formula  space group  theory  effective mass of electrons [m_e]
ordered PbS0.2Te0.8  I4/mmm  r²SCAN  0.22